Simulation summary

CoHfF<sub>6</sub> (R-3m, No. 166) by r²SCAN+U => density ρ 4.46 g/cm3, energy above the lowest-energy combination of other phases 19 meV/atom
Cu<sub>3</sub>CoCrSe<sub>4</sub> (P-42m, No. 111) by DFT (r2SCAN) => density ρ 5.80 g/cm3, energy above the lowest-energy combination of other phases 167 meV/atom, energy of cohesion 3.58 eV per atom, DOS at the Fermi level 0.44 per eV per atom
Ca<sub>3</sub>Pt<sub>4</sub>Ga<sub>4</sub> (I-43m, No. 217) by DFT (r2SCAN) => density ρ 8.58 g/cm3, energy above the lowest-energy combination of other phases 51 meV/atom, DOS at the Fermi level 0.27 per eV per atom
VSiF<sub>6</sub> (Fm-3m, No. 225) by DFT (r2SCAN) => density ρ 3.02 g/cm3, energy above the lowest-energy combination of other phases 25 meV/atom, energy of cohesion 5.10 eV per atom
C<sub>2</sub>S<sub>4</sub>F<sub>2</sub> (P-1, No. 2) by r²SCAN+D4 => density ρ 2.06 g/cm3, energy above the lowest-energy combination of other phases 456 meV/atom
TiP (P63/mmc) by DFT (r2SCAN) => density ρ 4.23 g/cm3, energy above the lowest-energy combination of other phases -177 meV/atom, energy of cohesion 5.35 eV per atom, DOS at the Fermi level 0.39 per eV per atom; vs measured: density 4.08 g/cm³ (hexagonal, 298 K)
LiCaSb (F-43m) by DFT (r2SCAN) => density ρ 3.13 g/cm3, energy above the lowest-energy combination of other phases 113 meV/atom, energy of cohesion 3.07 eV per atom
Cs3GdCu2S4 (R-3m) by DFT (r2SCAN) => density ρ 4.97 g/cm3, energy above the lowest-energy combination of other phases 56 meV/atom, energy of cohesion 3.88 eV per atom
Co2Sc3F15 (Pm) by r²SCAN+U => density ρ 2.81 g/cm3, energy above the lowest-energy combination of other phases 26 meV/atom
ScMnP (P6<sub>3</sub>mc, No. 186) by DFT (r2SCAN) => density ρ 4.60 g/cm3, energy above the lowest-energy combination of other phases 318 meV/atom, energy of cohesion 4.36 eV per atom, DOS at the Fermi level 0.30 per eV per atom
LiTiF<sub>3</sub> (Fddd, No. 70) by r²SCAN+U => density ρ 3.03 g/cm3, energy above the lowest-energy combination of other phases 105 meV/atom
CoRuP (Pnma, No. 62) by DFT (r2SCAN) => density ρ 8.39 g/cm3, energy above the lowest-energy combination of other phases 141 meV/atom, energy of cohesion 5.15 eV per atom, DOS at the Fermi level 0.35 per eV per atom